First-principles data

amorphous indium gallium zinc oxide with an atomic ratio of In:Ga:Zn = 2:1:3, pristine, quenched model 4 / LAK ΔSCF on r²SCAN geometries (remark: such values missed their lab check; a learned potential made the glass) / change in the mean O 1s − In 3d binding energy difference relative to crystalline In2O3: -0.08 eV / average O 1s − Ga 2p core-level binding energy difference minus that of crystalline β-Ga2O3: -0.55 eV / change in the mean O 1s − Zn 2p binding energy difference relative to crystalline ZnO: -0.51 eV
amorphous In-Ga mixed oxide with a molar In-to-Ga ratio of 3:1, pristine, quenched model 6 / HSE06 ΔSCF on r²SCAN geometries (remark: such values missed their lab check; a learned potential made the glass) / change in the mean O 1s − In 3d binding energy difference relative to crystalline In2O3: -0.06 eV / average O 1s − Ga 2p core-level binding energy difference minus that of crystalline β-Ga2O3: -0.50 eV
amorphous indium gallium zinc oxide with an atomic ratio of In:Ga:Zn = 2:3:1, pristine, quenched model 5 / r²SCAN ΔSCF (remark: such values missed their lab check; a learned potential made the glass) / change in the mean O 1s − In 3d binding energy difference relative to crystalline In2O3: 0.27 eV / average O 1s − Ga 2p core-level binding energy difference minus that of crystalline β-Ga2O3: -0.24 eV / change in the mean O 1s − Zn 2p binding energy difference relative to crystalline ZnO: -0.30 eV